1. InGaZnO4 in a low-density amorphous state at 5.24 g/cm³, Ga atom (bonded to 4 O at 1.84 to 1.89 Å), defect-free, melt-quenched sample 1: LAK on r²SCAN geometries (remark: such values missed their lab check; a learned potential made the glass) nuclear quadrupole coupling constant C_Q of ⁷¹Ga 12.5 MHz